Simulation summary

Calculations on a loss peak (mostly the O-H stretch of OH bonded to Hf and Si) in the infrared difference spectrum (after less before, reacting groups only, field normal to the surface, 20 cm-1 line width) of the step O-HfCl2(OH)* + H2O → O-HfCl(OH)2* + HCl (earlier: HfCl4 binds at O-H and loses Cl as HCl, then H2O replaces the grafted group's Cl with OH, releasing HCl) on α-cristobalite SiO2(101) slab bearing 4.9 single silanols (≡Si-OH) per square nanometer of surface (simulation cell of 1.6 nm²) with r2SCAN+rVV10 (remark: not checked against measurements; the product may have lower forms) yield an infrared intensity lost (per cell, as that of one line of the same height) of 3.8 km/mol.

Calculations on a loss peak (mostly the O-H stretch of hydrogen-bonded OH bonded to two Hf; the highest in wavenumber of 3 such) in the infrared difference spectrum (after less before, reacting groups only, field normal to the surface, 20 cm-1 line width) of the step O-H* + (O)2HfCl2* → (O)3HfCl* + HCl (earlier: HfCl4 binds at O-H and loses Cl as HCl, then the grafted group loses Cl as HCl to another O-H; one surface proton had also moved) on hydroxylated monoclinic HfO2(001), with 7.6 bridging OH per nm² (1.1 nm² cell) with r2SCAN+rVV10 (remark: not checked against measurements; the product may have lower forms) yield an infrared intensity lost (per cell, as that of one line of the same height) of 2.7 km/mol.